Crystal	Space group	Method	Enthalpy of formation [eV atom⁻¹]
Cu1 La1 Si3 Sr1	Fmmm, No. 69	r2SCAN meta-GGA	-0.67